First-principles data

Q: What does PBEsol give for the Ag solute atom at the (110) surface of Mo [No. 229] (surface: vicinal (5 4 -1), unreconstructed, step direction: [1-11], terrace width: 11.5 Å, line density: 1 Ag per 8.1 Å of step, site: step foot, top layer, substituting Mo)?
A: The vertical distance above the unrelaxed step edge is -1.83 Å, the lateral distance from the unrelaxed step edge (positive towards the lower terrace) is 1.54 Å and the minimum Ag-Mo distance is 2.71 Å.

Task: estimate the PBEsol result for adsorbed O* on the (0001) facet of Ru [No. 194] (unreconstructed, with the B step (close-packed, with a triangular microfacet), on the vicinal (01-19) surface with terraces 10.5 Å wide on average, between A and B steps in turn, one O per 8.1 Å of step, with O at the step, in an hcp hollow, bonded to 2 Ru of the terrace and 1 Ru of the step's edge).
Answer: vertical distance above the unrelaxed step edge 1.13 Å, lateral distance from the unrelaxed step edge (positive towards the lower terrace) -1.57 Å and minimum O-Ru distance 1.99 Å

Q: What does PBEsol give for adsorbed O* on the (111) facet of Pt [No. 225] (unreconstructed vicinal (332), close-packed B-type steps (triangular microfacet), terrace width 12.8 Å, one O per 8.3 Å of step length, O in an fcc site at the step, bound to 2 step-edge and 1 terrace Pt)?
A: The vertical distance above the unrelaxed step edge is 1.13 Å, the lateral distance from the unrelaxed step edge (positive towards the lower terrace) is -0.86 Å and the minimum O-Pt distance is 2.02 Å.

Q: What does PBEsol give for adsorbed S* on the (100) facet of Cu [No. 225] (step-site S bonded to 2 edge plus 2 terrace Cu neighbors, non-reconstructed (9 -1 1) slab, steps ∥ [011], 11.4 Å terraces, 7.6 Å of step per adsorbate)?
A: The vertical distance above the unrelaxed step edge is 1.33 Å, the lateral distance from the unrelaxed step edge (positive towards the lower terrace) is -1.23 Å and the minimum S-Cu distance is 2.24 Å.

Task: estimate the PBEsol result for adsorbed S* on the (111) facet of Ni [No. 225] (stepped (557) surface, no reconstruction, close-packed A steps separated by 12.0 Å terraces, S adsorbed every 7.3 Å along the step in a threefold fcc site formed by 1 edge and 2 terrace Ni atoms).
Answer: vertical distance above the unrelaxed step edge 1.51 Å, lateral distance from the unrelaxed step edge (positive towards the lower terrace) -1.32 Å and minimum S-Ni distance 2.10 Å